DFT results

* Tl2Pt3SeS3 in P-1: r²SCAN+rVV10 calculated VBM–CBM gap 0.49 eV
* manganese iron iridium oxide (MnFeIrO4) in Imma: r²SCAN mass density 7.76 g/cc, energy relative to competing phases 167 meV atom⁻¹, atomization energy per atom 5.17 eV/atom, N(EF) 0.04 per eV per atom
* potassium iron thorium oxide (KFeThO4) in P4/nmm: r²SCAN+U formation enthalpy -2.72 eV/atom
* titanium vanadium nickel silicide (TiVNi2Si2) in P2_1/m, without spin polarization: r²SCAN compression modulus 200 GPa
* strontium iron sulfide (SrFe2S4) in I422: r²SCAN linear response, Monte Carlo T_N (linear response) 593 K
* VPO4·H2O in C2/c: r²SCAN magnetization M 0.22 μB per atom
* Rh-Cu-Be compound Rh3CuBe2 in P4/mmm: r²SCAN shear modulus μ 95 GPa, Young's modulus 248 GPa
* ordered Mg0.8Cd0.2S in P3m1: HSEsol cell volume per atom 18.6 A^3/atom
* LiAg2PS4 in I-42m: HSE06 calculated VBM–CBM gap 1.20 eV
* thallium palladium chromium fluoride (TlPdCrF6) in F-43m: r²SCAN+U formation enthalpy -2.25 eV/atom
* strontium iron niobium oxide (Sr2FeNbO6) in Fm-3m: r²SCAN mass density 5.54 g/cc, energy relative to competing phases 5 meV atom⁻¹, atomization energy per atom 6.03 eV/atom
* PtGaSe3 in P3m1: r²SCAN+rVV10 magnetization M 0.00 μB per atom
* CeTi2B6 in P6/mmm: PBE formation enthalpy -0.88 eV/atom
* cesium silver rhodium iodide (Cs2AgRhI6) in Fm-3m: r²SCAN mass density 5.43 g/cc, energy relative to competing phases 55 meV atom⁻¹, atomization energy per atom 2.60 eV/atom
* KTcO(PO4) in Fdd2: r²SCAN mass density 3.38 g/cc, energy relative to competing phases 57 meV atom⁻¹, atomization energy per atom 5.23 eV/atom
* potassium manganese iron fluoride (KMnFeF7) in C2/c: r²SCAN+U calculated Eg^dir 1.74 eV
* zirconium vanadium fluoride (ZrVF6) in Fm-3m, bands: r2scan: constrained RPA (on r²SCAN's bands without spin) Hubbard parameter U of the frontier d bands in the constrained random-phase approximation 5.0 eV, cRPA Hund's coupling J for the frontier d bands 0.47 eV, cRPA U/W ratio of the frontier d bands 11.80, ratio (cost of electron transfer between two ions)/(orbital broadening by hopping) 13.09
* NaSr4Sb3O12 in P2_1/c: r²SCAN magnetization M 0.00 μB per atom
* LaGaAl in I41md: r²SCAN cell volume per atom 24.6 A^3/atom
* Rb2LuMnO4 in P-1: r²SCAN+U+rVV10 cell volume per atom 14.9 A^3/atom
* potassium plutonium chloride (K2PuCl6) in C2/m: r²SCAN+rVV10 (remark: the magnetic order is undecided) magnetization M 0.44 μB per atom
* zinc chromium oxide (Zn2Cr3O8) in R-3m: r²SCAN+U (remark: the magnetic order is undecided) max. atomic moment 1.81 Bohr magnetons, μ_0M_s 0.00 T, energy of the lowest non-ferromagnetic order relative to the ferromagnetic state 0.0 meV per magnetic atom
* Co2(AsO4)F in I4_1/amd: r²SCAN magnetization M 0.00 μB per atom
* beryllium scandium sulfide (Be3Sc2S6) in P2/m: r²SCAN cell volume per atom 17.8 A^3/atom